Calculated properties

formula; space group; functional; result
SrAg₃Au₂; P6/mmm; r2SCAN; "number of electrons in occupied 4d states per Ag atom 9.9; occupied Ag 4d band center relative to the Fermi level -4.90 eV; number of electrons in occupied 5d states per Au atom 9.8; occupied Au 5d band center relative to the Fermi level -4.51 eV"
MnRhGe; Pnma; r2SCAN; "number of electrons in occupied 4p states per Ge atom 3.1; occupied Ge 4p band center relative to the Fermi level -4.12 eV"
VRh2Pt8; C2/m; r2SCAN; "number of electrons in occupied 3d states per V atom 3.7; occupied V 3d band center relative to the Fermi level -2.53 eV; number of electrons in occupied 4d states per Rh atom 8.2; occupied Rh 4d band center relative to the Fermi level -2.70 eV; number of electrons in occupied 5d states per Pt atom 8.9; occupied Pt 5d band center relative to the Fermi level -3.74 eV"
Hf₃ZrBN₃; Pm3̄m; r2SCAN; "number of electrons in occupied 5d states per Hf atom 2.6; occupied Hf 5d band center relative to the Fermi level -4.06 eV; number of electrons in occupied 4d states per Zr atom 2.4; occupied Zr 4d band center relative to the Fermi level -4.36 eV; number of electrons in occupied 2p states per B atom 2.6; occupied B 2p band center relative to the Fermi level -2.92 eV"
Rb₇CuAu₄O₂; Immm; r2SCAN; "number of electrons in occupied 2p states per O atom 5.3; band center ε_2p − E_VBM of occupied O states -2.15 eV"
YGeF₇; P2₁; r2SCAN; "number of electrons in occupied 4d states per Y atom 0.9; band center ε_4d − E_VBM of occupied Y states -2.47 eV; number of electrons in occupied 4s states per Ge atom 0.5; band center ε_4s − E_VBM of occupied Ge states -6.93 eV; number of electrons in occupied 4p states per Ge atom 0.7; band center ε_4p − E_VBM of occupied Ge states -4.19 eV"
Ag₂AuSnTe₄; I4̄2m; r2SCAN+rVV10; "number of electrons in occupied 5p states per Sn atom 2.2; number of electrons in occupied 5s states per Te atom 1.8; occupied Te 5s band center relative to the Fermi level -11.41 eV; number of electrons in occupied 5p states per Te atom 4.5; occupied Te 5p band center relative to the Fermi level -2.79 eV"
Ag₂Pd(SO₄)₂; P1̄; r2SCAN; "number of electrons in occupied 2p states per O atom 4.9; band center ε_2p − E_VBM of occupied O states -4.42 eV"
Ba₂Ti₃Nb₄O₁₈; P2₁/c; r2SCAN; "number of electrons in occupied 2p states per O atom 4.9; band center ε_2p − E_VBM of occupied O states -2.01 eV"
Rb₂HgTeO₄; I4̄; r2SCAN+rVV10; "number of electrons in occupied 5p states per Te atom 1.4; band center ε_5p − E_VBM of occupied Te states -4.46 eV; number of electrons in occupied 2p states per O atom 5.0; band center ε_2p − E_VBM of occupied O states -2.19 eV"
CsCu2ICl2; P21/m; r2SCAN+rVV10; "number of electrons in occupied 3p states per Cl atom 5.7; band center ε_3p − E_VBM of occupied Cl states -3.56 eV"
KCeSiS₄; P2₁; r2SCAN+rVV10; "number of electrons in occupied 3p states per K atom 6.0; band center ε_3p − E_VBM of occupied K states -14.20 eV; number of electrons in occupied 5d states per Ce atom 1.7; number of electrons in occupied 4f states per Ce atom 1.2; band center ε_4f − E_VBM of occupied Ce states -0.30 eV; number of electrons in occupied 3p states per Si atom 2.2"